compound	symmetry	system	theory	remark	result
Mo(110) (clean surface)	-	reaction Mo(NtBu)2(NMe2)2 → Mo(NtBu)2(NMe2)* + NMe2* (Mo(NtBu)2(NMe2)2 = bis(tert-butylimido)bis(dimethylamido)molybdenum) at a full inhibitor layer of butanethiol (bound by BuSH → C4H9S* + ½ H2; 5.9 per nm²), less one molecule per cell,, 1.54 nm² cell	optB88-vdW//r2SCAN+rVV10	not checked against measurements; a structure isn't fully relaxed; a surface atom is drawn up, over an unknown barrier; from a constrained structure, not a true saddle; its electronic state is in doubt	ΔE‡ relative to the separated reactants 5.16 eV; Ea from the adsorbed state 6.19 eV; change in transition-state energy on inhibition, inhibited minus uninhibited, most favourable site on each surface 9.18 eV
monoclinic HfO2	#14	S dopant on an O site, in its lowest form at each charge	HSE06	not checked against measurements	(2+/0) thermodynamic transition level above the valence band edge 2.04 eV; pressure coefficient of the (+2/0) transition level relative to the valence band maximum -9 meV/GPa; pressure coefficient of the (+2/0) transition level relative to the conduction band, as depth below the CBM 9 meV/GPa
interstitial C in the subsurface of Al-terminated RuAl(100)	-	1.4 C atoms/nm², most stable site 2.15 to 4.3 Å deep	BEEF-vdW on rescaled rev-vdW-DF2 geometries	the same calculation in rev-vdW-DF2 missed its lab check on pure metals	E_abs (C reference: CH4(g) − 2 H2(g), exothermic if < 0) 2.52 eV; energy relative to the C adatom 0.02 eV
gaseous LaO(OH)	-	name: hydroxooxolanthanum	ωB97X-D3(BJ)	-	zero point energy (ZPE) 0.389 eV